DFT results

With r²SCAN, we obtain for Rh3IrGe4 (space group No. 6) a states at the Fermi level of 0.46 per eV per atom.

Calculations on Sr6As2NS (space group No. 14) with r2SCAN+rVV10 yield a states at the Fermi level per eV per atom of its element (Sr 4d) of 0.31, a states at the Fermi level per eV per atom of its element (As 4s) of 0.020, a states at the Fermi level per eV per atom of its element (As 4p) of 0.094, a states at the Fermi level per eV per atom of its element (N 2p) of 0.036 and a states at the Fermi level per eV per atom of its element (S 3p) of 0.038.

With r²SCAN, we obtain for RbTl2ScF6 (space group No. 14) a theoretical least direct gap with spin-orbit coupling of 4.81 eV.

Calculations on KTiS2 (space group No. 160) with r²SCAN yield a theoretical band gap of 0.00 eV.

Calculations on Na4Sc3VO8 (space group No. 166) with r2SCAN+U shifted to the HSE06 gap yield an onset of direct absorption at 1 per μm of 3.28 eV, a theoretical onset above band gap of 0.24 eV, an onset of direct absorption at 10 per μm of 5.55 eV, a direct absorption at 589 nm of 0.00 per μm and an efficiency of an ideal solar cell 0.5 μm thick by direct absorption of 0.6 %.

With r2SCAN + SOC, we obtain for V2PtN (space group No. 166) a magnetic anisotropy constant of 1.09 MJ/m³ and a magnetic anisotropy energy of 0.16 meV per magnetic atom.

With r²SCAN, we obtain for LaInGe2 (space group No. 123) a reflectance (450 nm) of 62 %, a reflectance (550 nm) of 70 %, a reflectance (633 nm) of 74 % and a reflectance (650 nm) of 74 %.

Calculations on Mg2Au (space group No. 62) with r²SCAN yield a shear modulus of 22.7 GPa, a Young's modulus of 60.7 GPa, a Poisson ratio of 0.34, a density of 7.16 g/cm³, a hydrostatic bulk modulus of 55.6 GPa and a universal anisotropy index of 1.7.